tetragonal ZrOS (space group P4/nmm), -0.75% biaxial strain in the (001) plane by PET-OMat-S (machine-learned potential) => strain energy E_s 1.362 meV atom⁻¹, mean in-plane stress σ_∥ (positive = tensile) -2.114 GPa
Sr2HfSnO6 (strontium hafnium tin oxide) (space group C2/m), at a pressure of 3 GPa by DFT (PBE) => cell parameter a 9.966 Å, lattice constant b 5.767 Å, c 5.796 Å, mass per unit volume 6.962 g/cm3, nearest-neighbor distance averaged over all atoms 2.158 Å, shortest Sn–X distance (X in the first shell) 2.073 Å